Computed values

1. ScHf<sub>2</sub>TiN<sub>4</sub> (P2/m, No. 10): r2SCAN plasma energy 5.09 eV, v<sub>F</sub>,rms 5.98 ×10⁵ m/s, interconnect figure of merit ρλ 12.4 ×10⁻¹⁶ Ω m², lowest free-carrier plasma energy 4.29 eV, maximum plasma frequency 5.60 eV, resistivity × MFP along the best axis 11.1 ×10⁻¹⁶ Ω m²
2. Na<sub>3</sub>AgU<sub>2</sub>Se<sub>6</sub> (C2/m, No. 12): r2SCAN+rVV10 plasma energy 0.38 eV, v<sub>F</sub>,rms 1.09 ×10⁵ m/s, interconnect figure of merit ρλ 390 ×10⁻¹⁶ Ω m², lowest free-carrier plasma energy 0.12 eV, maximum plasma frequency 0.47 eV, resistivity × MFP along the best axis 261 ×10⁻¹⁶ Ω m²
3. SrPdGe (I4<sub>1</sub>md, No. 109): r2SCAN plasma energy 2.81 eV, v<sub>F</sub>,rms 4.22 ×10⁵ m/s, interconnect figure of merit ρλ 29.8 ×10⁻¹⁶ Ω m², lowest free-carrier plasma energy 2.72 eV, maximum plasma frequency 2.98 eV, resistivity × MFP along the best axis 26.2 ×10⁻¹⁶ Ω m²
4. PaAgSbN (P4/nmm, No. 129): r2SCAN plasma energy 0.64 eV, v<sub>F</sub>,rms 1.96 ×10⁵ m/s, interconnect figure of merit ρλ 268 ×10⁻¹⁶ Ω m², lowest free-carrier plasma energy 0.49 eV, maximum plasma frequency 0.70 eV, resistivity × MFP along the best axis 227 ×10⁻¹⁶ Ω m²